DFT results

According to hybrid DFT (HSE06), ZrMoZn4 (F-43m, cubic) (remark: doubtful: it includes the strain energy of another functional's geometry) has a formation energy per atom of -0.2 eV atom⁻¹.

According to RPA@r2SCAN, HfCo3Al2 (P4/mmm, tetragonal) has a formation energy per atom of -0.4 eV atom⁻¹.

According to r2SCAN+rVV10, Lu2NiZnSi2 (Pmm2, orthorhombic) has a formation energy per atom of -0.7 eV atom⁻¹.

According to DFT (r2SCAN), Pt2AgB (R3m, rhombohedral) has a formation energy per atom of -0.1 eV atom⁻¹.

At the DFT (r2SCAN) level, HInO2 (R3m, rhombohedral) shows a formation energy per atom of -1.6 eV atom⁻¹.

At the MS0 level, ordered Hf0.5Zr0.5S2 (P-3m1, trigonal) (remark: doubtful: it includes the strain energy of another functional's geometry) shows a formation energy per atom of -1.7 eV atom⁻¹.

At the DFT-PBEsol level, PtNi3Al4 (Cmmm, orthorhombic) shows a formation energy per atom of -0.7 eV atom⁻¹.

According to DFT (r2SCAN), CaAlLaAg (P4mm, tetragonal) has a formation energy per atom of -0.3 eV atom⁻¹.

At the DFT (LDA) level, BaSr2SiO5 (Fmmm, orthorhombic) (remark: doubtful: it includes the strain energy of another functional's geometry) shows a formation energy per atom of -3.3 eV atom⁻¹.

At the DFT-PBEsol level, Ti2TaMo3 (P2/m, monoclinic) shows a formation energy per atom of -0.1 eV atom⁻¹.

According to DFT (r2SCAN), VMo (Pm-3m, cubic) has a formation energy per atom of -0.1 eV atom⁻¹.

At the DFT-PBEsol level, Y2HfZrN2O4 (C2) shows a formation energy per atom of -2.8 eV atom⁻¹.